Calculated properties

formula; symmetry; theory; crystal density [g/cm3]; E_hull (compound itself excluded from the hull) [meV atom⁻¹]; E_coh [eV atom⁻¹]
orthorhombic TcTi₂O₆; Imm2, #44; r²SCAN; 4.56; 61; 6.34
monoclinic Mg₅CBi₂; C2/c, #15; r2SCAN+rVV10; 4.97; 23; 2.91